Computed values

As2NiO7Zn (No. 14) was studied in hybrid DFT (HSE06), where its calculated least direct gap equals 4.25 eV. Within hybrid DFT (HSE06), chalcophanite (ZnMn3O7·3H2O) is found to have a calculated least direct gap of 3.69 eV. π-erbium orthoborate was studied in hybrid DFT (HSE06) (remark: 4f levels left out), where its calculated least direct gap equals 7.47 eV. As8O18Zr (No. 15) was studied in hybrid DFT (HSE06), where its calculated least direct gap equals 5.02 eV and its calculated band gap with spin-orbit coupling equals 4.92 eV. Within hybrid DFT (HSE06), Br2Cl4GdRb3 (No. 5) is found to have a calculated least direct gap of 5.84 eV. C10H14Cl2N4OZn (P-1) was studied in hybrid DFT (HSE06), where its calculated least direct gap equals 4.76 eV and its calculated band gap with spin-orbit coupling equals 4.76 eV. CuLiS3Zr (No. 11) was studied in hybrid DFT (HSE06), where its calculated least direct gap equals 1.34 eV and its calculated band gap with spin-orbit coupling equals 1.12 eV. Within hybrid DFT (HSE06), BaMnBr5 (C2/c) is found to have a calculated least direct gap of 1.51 eV. Within hybrid DFT (HSE06), K2S2SeSi (No. 12) is found to have a calculated least direct gap of 3.62 eV and a calculated band gap with spin-orbit coupling of 3.33 eV. Within hybrid DFT (HSE06), Ag2RhF5 (Cmcm) is found to have a calculated least direct gap of 2.68 eV and a calculated band gap with spin-orbit coupling of 2.54 eV. In the lab, InSb (F-43m) shows a band gap of 0.18 eV (sphalerite, at Γ) and a band gap of 0.17 eV (298 K, direct). Within hybrid DFT (HSE06), indium antimonide is found to have a calculated least direct gap of 0.37 eV, a calculated band gap with spin-orbit coupling of 0.10 eV and a calculated least direct gap with spin-orbit coupling of 0.10 eV. Within hybrid DFT (HSE06), C32H22CuF2N6S4 (C2/m) is found to have a calculated least direct gap of 2.04 eV. CrF6Mg2 (No. 136) was studied in hybrid DFT (HSE06), where its calculated least direct gap equals 3.72 eV. Within hybrid DFT (HSE06), Br6CaInTb (No. 163) (remark: 4f levels left out) is found to have a calculated least direct gap of 3.98 eV. RbVF4·2H2O (No. 15) was studied in hybrid DFT (HSE06), where its calculated least direct gap equals 3.73 eV. CuF6Fr2 (No. 139) was studied in DFT (r2SCAN), where its calculated least direct gap equals 0.35 eV and its calculated band gap with spin-orbit coupling equals 0.36 eV.